ZrTiPbN2 in Cmcm | r²SCAN | electronic DOS in a window of about ±0.2 eV centered on the Fermi energy 0.255 states/eV per atom
Y2ScZrP4 in P2/m | r²SCAN | room-temperature resistivity 16.9 uOhm cm
Zr2VN3 in C2/m | HSE | electronic DOS in a window of about ±0.4 eV centered on the Fermi energy 0.150 states/eV per atom | spin polarization near the Fermi level -37.26 % | maximum local spin moment 2.111 μ_B
PbSi6C2Ge5 in R3m | optB88-vdW (remark: doubtful: it includes the strain energy of another functional's geometry) | E_form 0.33 eV per atom
Mg2CdO3 in P-3m1, (10-10) biaxial strain, ε = -0.8% | GGA-PBEsol | min. optical phonon freq. at Γ (imag. as negative) 130.0 cm-1 | orientation-averaged phonon thermal conductivity at 300 K 10.06 W/(m·K) | lattice contribution to the thermal conductivity normal to the c axis at 300 K 11.26 W/(m·K) | average lattice thermal conductivity of the isotopically pure crystal at 300 K 10.37 W/(m·K)
In3GaAsPSb2 in Cm, (001) biaxial strain, ε = -1.5% | GGA-PBEsol | energy difference ΔE with respect to the unstrained lattice 3.681 meV per atom | average in-plane stress (tensile positive) -1.374 GPa
InTlBi2 in I-42d | WC | electronic DOS in a window of about ±0.2 eV centered on the Fermi energy 0.177 states/eV per atom
BaMg2Au2 in I4/mmm | WC | electronic DOS in a window of about ±0.2 eV centered on the Fermi energy 0.471 states/eV per atom
Sr3La3P3Te2Se in Cm | r²SCAN | mean atomic volume 31.5 Å^3/atom
WGeSi in I4mm | TPSS | E_form -0.19 eV per atom
La2RhPtGa6 in Amm2 | GGA-PBEsol | mean atomic volume 19.5 Å^3/atom
TiPtSi in F-43m | r²SCAN (remark: without LO-TO splitting) | top zone-centre optical mode 295 cm-1
MgSnN2 in I-42d | r²SCAN | isotropic shear modulus μ (Hill approximation) 65.03 GPa | E_Hill 168.2 GPa | elastic tensor component C11 177.3 GPa | elastic tensor component C12 108.0 GPa | elastic tensor component C13 115.7 GPa
Ti2Pt2Ni2InAl in P-4m2 | rev-vdW-DF2 | electronic DOS in a window of about ±0.2 eV centered on the Fermi energy 0.807 states/eV per atom
Y4AgCd in P4/mmm | GGA-PBEsol | bulk modulus 54 GPa
MgSc2SnO6 in R3, at 4 GPa | MACE-MPA-0 (machine-learned potential) | mean atomic volume 11.6 Å^3/atom
LiHf2N3 in P-3m1 | vdW-DF-cx | mean atomic volume 11.4 Å^3/atom
K2NbBiO6 in Fm-3m | mBJ (remark: doubtful) | hole effective mass mh* harmonically averaged over directions 1.875 m₀
TiNi5 in Cmmm | SevenNet-l3i5 (machine-learned potential) (remark: without LO-TO splitting) | top zone-centre optical mode 272 cm-1
AlB2N2P in I-4m2, +3% [001] uniaxial strain | DFT-LDA | computed lowest direct band-gap energy E_dir 1.284 eV
In4AlN2Sb3 in R3m | MS1 | mean atomic volume 25.3 Å^3/atom
Sc2Te in P6_3/mmc | rMS-RPBEl | E_form -0.66 eV per atom
CdSe in Fm-3m, +1% biaxial strain in the (001) plane | AM05 | electronic DOS in a window of about ±0.2 eV centered on the Fermi energy 0.304 states/eV per atom | ⟨vF⟩ 4.075 10⁵ m/s
TaTiW3 in I4mm | r²SCAN (remark: doubtful) | Drude ħω_p (c-axis component) 5.220 eV
Sn2HfGeN4 in Cm, +3% uniaxial strain along [010] | HSE | computed bandgap 1.89 eV
Sc3CuGaAl2Ge2 in Amm2 | GGA-PBEsol | room-temperature resistivity 33.7 uOhm cm
WSnO4 in Cmmm | optB88-vdW | computed bandgap 0.00 eV; vs experiment: WSnO4 (β, cubic, P213): band gap 2.6 eV
ordered SrBr0.25Cl1.75 in Pm | DD-RSH-CAM | computed bandgap 8.41 eV
Ag3WO3F3 in R3 | r²SCAN | elastic tensor component C13 44.55 GPa | elastic tensor component C33 52.29 GPa | elastic tensor component C44 6.48 GPa | Poisson's ratio (Hill) 0.425 | polycrystalline longitudinal sound velocity 3.137 km s⁻¹ | aggregate shear-wave velocity VS 1.133 km s⁻¹
InB4P2Sb3 in R3m, at 4 GPa | r²SCAN | min. optical phonon freq. at Γ (imag. as negative) 48.72 cm-1
MgV2Te4 in C2/m | r2SCAN+rVV10 | maximum local spin moment 2.191 μ_B
CaLaAu4 in Imm2 | GGA-PBEsol | mean atomic volume 22.4 Å^3/atom